{"compound": "non-crystalline Al2O3 with 7.2 surface OH groups per square nanometer", "system": "diethyl disulfide adsorbed, slab cell with a surface area of 1.11 nm²", "method": "transition-state theory on ωB97M-V//r²SCAN+rVV10", "remark": "not checked against measurements; one patch of a glass that a learned potential made; the slab has a lower form", "molecular desorption activation energy from the local Arrhenius slope at 250 °C [eV]": 1.03, "log10 of the molecular desorption rate constant in s⁻¹ at 150 °C": 5.0, "log10 of the molecular desorption rate constant in s⁻¹ at 250 °C": 7.4, "log10 of the molecular desorption rate constant in s⁻¹ at 350 °C": 9.0, "log10 of the molecular desorption rate constant in s⁻¹ at 450 °C": 10.1}